Calculated properties

We ran the learned potential PET-MAD (on structures that it relaxed and DFT didn't) on Ta4CN3 in P63/mmc (ion: Cu, by: interstitial) and found that its migration barrier for interstitial Cu, by a learned potential is 3.34 eV.

When OsTiP in #62 (ion: Cu, by: interstitial) is calculated with the learned potential PET-MAD (on structures that it relaxed and DFT didn't), the migration barrier for interstitial Cu, by a learned potential is 1.08 eV and the migration barrier for interstitial Cu in all three directions, by a learned potential is 2.10 eV.

We ran the learned potential PET-OMat (on structures that it relaxed and DFT didn't) on Ta4UC5 in #166 (ion: Cu, by: interstitial) and found that its migration barrier for interstitial Cu, by a learned potential is 0.90 eV and its migration barrier for interstitial Cu in all three directions, by a learned potential is 1.96 eV.

When UMo4Ir15 in R-3m (ion: Cu, by: interstitial) is calculated with the learned potential PET-OMat (on structures that it relaxed and DFT didn't), the migration barrier for interstitial Cu, by a learned potential is 0.97 eV.

We ran a learned potential (on structures that it relaxed and DFT didn't) on Ti4TaC2N3 in R-3m (ion: Cu, by: interstitial, directions: 1) and found that its migration barrier for interstitial Cu, by a learned potential is 1.60 eV.

When TiTa3C4 in I4/mmm (ion: Cu, by: interstitial) is calculated with the learned potential PET-MAD (on structures that it relaxed and DFT didn't), the migration barrier for interstitial Cu, by a learned potential is 2.35 eV.

When RhGdC6 in #191 (ion: Cu, by: interstitial, directions: 1) is calculated with a learned potential (on structures that it relaxed and DFT didn't), the migration barrier for interstitial Cu, by a learned potential is 0.17 eV.